Simulation summary

When Si dangling bond back-bonded to one Ge, one O and one Si near the interface of HfO<sub>2</sub>/SiO<sub>2</sub> on Si<sub>0.75</sub>Ge<sub>0.25</sub>(001) pseudomorphically strained to Si (0.6 Å into the Si0.75Ge0.25 from interface 1, the upper (001) face of Si0.75Ge0.25 against SiO2, total charge 0, reaction: Si-H + NH3 → Si-NH2 + H2) is calculated with HISS + transition-state theory with a kT/h prefactor (remark: one path at one site in one model; the molecule starts bonded to another atom; an end point may not be fully relaxed; more than one step, with one saddle converged; not checked against measurements), the log10 of the ZPE-corrected forward rate constant in s⁻¹ at 125 °C is -36.2 and the log10 of the ZPE-corrected forward rate constant in s⁻¹ at 400 °C is -15.9. We ran r2SCAN+rVV10//rev-vdW-DF2 on the reaction Mo((CH3)3CN)(N(CH3)2)* → Mo(N(CH3)2)* + (CH3)3CN* on Mo/N-terminated β-Mo2N(001) (remark: this method puts whole depositions too far uphill; the program warned about an electronic state) and found that its reaction energy with each species adsorbed separately is 1.13 eV. We ran rev-vdW-DF2 on the reaction TiCpCl3* + H* → TiCl3* + CpH* on Si-terminated TiSi(210) (axes b < c < a) (remark: the saddle is only one stage's, and another may be higher; a lower path, on which other bonds change too, may exist; a much lower path may exist; DFT didn't follow the whole path) and found that its TS Ti···C distance (bond cleavage) is 2.35 Å, its length of the forming C-H bond in the transition state is 1.52 Å, its TS imaginary mode frequency with a frozen slab (absolute value) is 966 cm⁻¹, its q<sub>Bader</sub>(ads) at the TS is -1.01 e and its zero-point vibrational energy correction to the forward reaction barrier is -0.12 eV. We ran harmonic transition-state theory on RPBE//rev-vdW-DF2 on CCHCHCCCHO* → CCHCHCCCO* + H* on Rh(211) and found that its 200 °C forward rate constant, log10(k/s⁻¹) is 5.9, its 300 °C forward rate constant, log10(k/s⁻¹) is 7.1, its 400 °C forward rate constant, log10(k/s⁻¹) is 8.0 and its log₁₀(k_−1/s⁻¹), reverse step, per site with θ = 1 for each reacting adsorbate, T = 300 °C is 7.1. When SiBr⁺ formation from gas-phase SiClBr (e⁻ + SiClBr → SiBr⁺ + Cl + 2e⁻) is calculated with ωB97M-V//ωB97X-D3(BJ) (remark: not checked against measurements), the thermochemical reaction threshold ΔE(0 K) is 11.59 eV. We ran r2SCAN ΔSCF on r2SCAN+rVV10 geometries on a C atom (in a molecule with no bond to the surface; bonded to 3 H and O) of intact adsorbed MeOH on α-cristobalite SiO<sub>2</sub>(101) with 4.9 Q³ silanols/nm² (coverage 0.61 × 10¹⁴ cm⁻²) (remark: not checked against measurements) and found that its C 1s CLS (reference: C bonded to 3 H and O in gas-phase MeOH) is 0.20 eV, its initial-state part of the C 1s shift (relative to C bonded to 3 H and O in gaseous MeOH) is 0.97 eV and its final-state (screening) part of the C 1s shift (relative to C bonded to 3 H and O in gaseous MeOH) is -0.77 eV. We ran DFT (r2SCAN) on the (11-20) twin boundary of TaN with the WC structure and found that its smallest distance between two N atoms is 2.56 Å, its shortest N–Ta interatomic distance is 2.09 Å and its smallest distance between two Ta atoms is 2.88 Å. We ran LAK ΔSCF on r2SCAN geometries on an O atom (neighbours Zn at 1.92 Å (which has 4 O), Zn at 2.00 Å (4 O), In at 2.21 Å (5 O), In at 2.23 Å (6 O)) in amorphous InGaZnO4 of low density (5.24 g/cm³) (defect-free, quenched sample 5) (remark: not checked against measurements; a learned potential made the glass) and found that its O 1s core-level shift (CLS) from the mean O binding energy in the pristine film is -0.43 eV. We ran optB88-vdW//r2SCAN+rVV10 on the reaction [C4H9O3P]H* + Ru(EtCp)2 → [C4H9O3P]Ru(EtCp)* + EtCpH (Ru(EtCp)2 = bis(ethylcyclopentadienyl)ruthenium) at a full inhibitor layer of butylphosphonic acid (bound by BuPO3H2 + OH* → PC4H10O3* + H2O; 3.4 per nm²) on non-crystalline TiO<sub>2</sub> with 4.1 surface OH groups per square nanometer (1.46 nm² supercell) (remark: not checked against measurements; one patch of a glass that a learned potential made) and found that its transition-state level, with the zero of energy at the separated reactants is 1.47 eV, its activation energy E<sub>a</sub> referenced to the adsorbed state is 2.65 eV, its E(adsorbed products) − E(separated reactants) is 0.00 eV and its E(separated products) − E(separated reactants) is 1.48 eV. We ran PBEsol on rescaled r2SCAN geometries on a freestanding (110) thin film (t = 1.05 nm) of RhAl (space group Pm-3m) (slab of 5 atomic layers, ordered F adlayer (8 atoms/nm²) on the top surface) (remark: this method missed its lab check on elements' work functions) and found that its electron work function W, mean of the top and bottom sides is 5.03 eV. We ran LAK + Boltzmann transport with a constant mean free path on Y<sub>2</sub>BiO<sub>2</sub> (space group I4/mmm) (after r2SCAN structural relaxation) (remark: the same calculation in r2SCAN missed its lab check; may not be converged; so anisotropic that a polycrystal's value can lie far from the mean; numerically unsure, as it hardly conducts in one direction) and found that its apparent carrier concentration from the magnitude of the mean Hall coefficient at 295 K is 2.20 ×10²² cm⁻³. We ran ωB97M-V//r2SCAN+rVV10 on tetrakis(dimethylamido)hafnium adsorbed on amorphous Si<sub>3</sub>N<sub>4</sub> with surface densities of 4.3 NH<sub>2</sub> and 4.3 NH per nm² (1.16 nm² supercell) (remark: not checked against measurements; one patch of a glass that a learned potential made; the adsorbed molecule has a nearly broken bond; the slab has a lower form) and found that its molecular adsorption energy (negative if bound) is -1.46 eV. We ran PBEsol on r2SCAN+rVV10 geometries on rutile TiO2 with 2 Y for Ti and 2 Cl for O in 8 formula units (lowest arrangement found, stress-free, space group Imma, the ideal rutile cell's axes a ≤ b) (remark: not checked against measurements) and found that its average BEC of Ti along a is 5.63 e, its average Z*<sub>bb</sub>(Ti) is 5.63 e, its mean Z*<sub>cc</sub>(Ti) is 6.32 e, its average BEC of Y along a is 4.14 e, its average Z*<sub>bb</sub>(Y) is 4.14 e and its mean Z*<sub>cc</sub>(Y) is 4.94 e. When aqueous Si-O scission with HF as the etching species (Si(OSiH<sub>3</sub>)<sub>2</sub>(OH)-OH cluster for SiO<sub>2</sub>) (extra explicit waters: 3, etchant: 1 M, mechanism: associative, path: alternative to the lowest found) is calculated with r2SCAN-D4/SMD//B3LYP-D4 (remark: this method missed its lab check), the largest free energy barrier at 25 °C measured from the reactants or any preceding minimum is 56.4 kJ/mol. When the reaction Hf* + 4 F* + 2 HCOOH(g) → Hf vacancy + HfF2(HCOO)2(g) + 2 HF(g) at a top Hf atom (originally bonded to 6 F) on HfF<sub>4</sub>(100) facet (1.52 nm² surface cell) is calculated with RPBE//r2SCAN+rVV10 (remark: r2SCAN+rVV10 missed its lab check on which materials etch), the overall reaction energy, normalised to the number of atoms removed is 1.59 eV. We ran RPBE on regular Zn-O bonding site near the all-amorphous interface of Al<sub>2</sub>O<sub>3</sub> on In<sub>3</sub>GaZn<sub>2</sub>O<sub>8</sub> (0.6 Å into the amorphous In3GaZn2O8 from interface 2, total charge 0, reaction: Zn-O + H2 → Zn-H + H-O) (remark: one path at one site in one model; may include a change elsewhere in the stack; the reactants have a lower arrangement; not checked against measurements) and found that its formation energy of the initial state from the neutral site and gas-phase H<sub>2</sub> is 2.06 eV.